Simulation summary

Ti(NH2)Cp2 adsorbed on N/Ti-terminated TiN(100); rev-vdW-DF2; d(Ti–H) in the adsorbate 1.96 Å; d(Ti–N) in the adsorbate 2.07 Å